First-principles data

When Tl solute at the Σ9(221)[1-10] STGB in fcc Au (area per solute atom of 0.77 nm²) is calculated with RPBE (remark: the same calculation in r2SCAN missed its lab check), the E_seg at the most favorable segregation site, relative to a substitutional site in bulk Au (negative if bound) is -0.38 eV.